Relaxed structures from a DFT study of vanadium (V, which isn't a vacancy) on Y's site in Y2O3 (Ia-3); on the Y site with 6 O at a mean 2.28 Å

They can include metastable forms, forms that only their symmetry keeps from distorting, and reference structures, such as a clean host or a free molecule. Many lattices were held, and may come from another functional. Learned potentials proposed many of the starting structures, and made any amorphous part.

A supercell with the defect (96 O, 1 V and 63 Y atoms, charge -1, net moment 3 μB), relaxed in HSE06:
160
Lattice="0 -10.6089 -10.6089 -10.6089 10.6089 0 10.6089 0 -10.6089" pbc="T T T"
O 6.798 -6.692 -20.174
O 9.578 -9.13 -19.838
O 1.379 -1.031 -19.738
Y 7.608 -5.311 -18.57
Y -2.261 -0.006 -18.613
Y 5.297 -2.647 -18.222
Y 0.002 2.629 -18.242
O 9.231 -6.353 -17.409
O 3.922 -4.26 -17.407
O 1.386 1.048 -17.388
O 6.349 -6.798 -17.296
O 1.044 -3.811 -17.301
O -1.032 -1.488 -17.294
O 6.789 -3.926 -16.962
O 3.809 -1.378 -16.961
O -1.481 1.381 -16.955
Y 7.962 -7.613 -15.921
Y 5.302 -5.307 -15.915
Y 2.647 -3.001 -15.92
Y -2.648 -2.295 -15.924
Y 0 0.003 -15.918
Y 2.654 2.306 -15.914
O 3.811 -6.687 -14.869
O -1.49 -3.923 -14.869
O 9.112 -3.928 -14.872
O 1.49 -1.381 -14.865
O -3.814 1.379 -14.869
O 4.256 -3.819 -14.536
O -4.26 -1.49 -14.532
O 6.346 -1.497 -14.537
O 1.047 1.49 -14.527
O -1.043 3.811 -14.534
O 3.917 -9.565 -14.42
O 6.683 -6.353 -14.429
O 1.379 -4.259 -14.424
O -1.381 -1.043 -14.423
O 3.925 1.043 -14.42
Y 5.298 -7.962 -13.61
Y -0.002 -2.653 -13.613
Y -2.295 -5.315 -13.257
Y 2.996 -5.312 -13.256
Y -3.004 -0.002 -13.262
Y 2.303 0 -13.262
Y -2.306 5.305 -13.263
Y 7.633 -0.002 -13.238
Y -0.006 -8.004 -12.869
Y 5.305 -2.654 -12.915
Y -5.315 -2.649 -12.904
Y 0 2.653 -12.912
O 1.381 -6.346 -12.089
O -3.923 -4.26 -12.099
O 6.681 -4.263 -12.106
O -6.686 -1.033 -12.097
O 3.918 -1.047 -12.099
O -1.38 1.041 -12.099
O 1.381 4.256 -12.099
O 4.257 -6.8 -11.987
O -1.043 -3.814 -11.99
O 1.041 -1.49 -11.989
O -4.257 1.49 -11.99
O 6.347 1.481 -11.99
O 4.26 3.814 -11.988
O -1.049 6.779 -11.995
O 3.811 -3.925 -11.652
O -3.814 -1.381 -11.651
O 6.779 -1.386 -11.657
O -1.49 3.918 -11.655
O 1.479 -9.229 -11.64
O -1.488 -6.685 -11.641
O 1.49 1.38 -11.65
Y 2.629 -7.633 -10.607
Y 0.004 -5.309 -10.609
Y 5.305 -5.304 -10.609
Y -2.653 -3.004 -10.611
Y -8.005 -2.26 -10.615
Y 2.653 -2.303 -10.609
Y -5.309 0 -10.605
Y 0 0 -10.609
Y 5.309 0 -10.612
Y -2.653 2.303 -10.609
Y 8.005 2.261 -10.602
Y 2.653 3.004 -10.607
Y -0.003 5.309 -10.609
Y -2.629 7.633 -10.611
O 1.49 -3.918 -9.563
O -1.49 -1.38 -9.568
O -6.779 1.386 -9.56
O 3.814 1.381 -9.567
O -3.811 3.925 -9.566
O 1.488 6.686 -9.577
O -1.479 9.23 -9.578
O 1.049 -6.779 -9.223
O -4.26 -3.814 -9.23
O -6.347 -1.481 -9.228
O 4.257 -1.49 -9.227
O -1.041 1.49 -9.229
O 1.042 3.814 -9.228
O -4.257 6.8 -9.231
O -1.381 -4.256 -9.119
O 1.38 -1.041 -9.119
O -3.918 1.047 -9.119
O 6.686 1.032 -9.121
O -6.681 4.263 -9.112
O 3.923 4.26 -9.119
O -1.381 6.347 -9.128
Y 0 -2.653 -8.306
Y 5.315 2.648 -8.314
Y -5.305 2.654 -8.302
Y 0.006 8.005 -8.348
Y 2.306 -5.305 -7.955
Y -7.633 0.002 -7.98
Y -2.303 0 -7.956
Y 3.004 0.002 -7.956
Y -2.996 5.312 -7.962
Y 2.295 5.315 -7.961
Y 0.002 2.653 -7.605
Y -5.298 7.962 -7.608
O -3.925 -1.044 -6.798
O 1.381 1.042 -6.795
O -1.379 4.26 -6.795
O -6.683 6.353 -6.789
O -3.918 9.565 -6.798
O 1.043 -3.811 -6.684
O -1.047 -1.49 -6.691
O -6.346 1.497 -6.681
O 4.26 1.49 -6.686
O -4.256 3.82 -6.683
O -1.49 1.381 -6.353
O 3.814 -1.379 -6.349
O -9.112 3.928 -6.346
O 1.49 3.923 -6.349
O -3.811 6.687 -6.349
Y 0 -5.304 -5.304
Y -2.654 -2.306 -5.304
Y -5.305 0 -5.305
Y 0 -0.003 -5.3
Y 5.305 0 -5.305
Y 2.648 2.295 -5.294
Y -2.647 3.001 -5.298
Y -5.302 5.307 -5.302
Y 0 5.304 -5.304
Y -7.962 7.613 -5.297
O 1.481 -1.381 -4.262
O -3.809 1.378 -4.257
O -6.789 3.926 -4.256
O 1.033 1.488 -3.924
O -1.044 3.811 -3.917
O -6.349 6.798 -3.922
O -1.386 -1.048 -3.83
O -3.922 4.26 -3.811
O -9.23 6.352 -3.809
Y -0.002 -2.629 -2.976
Y -5.297 2.647 -2.996
Y 2.261 0.007 -2.605
Y -7.608 5.311 -2.647
O -1.379 1.03 -1.479
O -9.578 9.13 -1.379
O -6.798 6.691 -1.044
V 0 0 0
Y -5.305 5.304 0
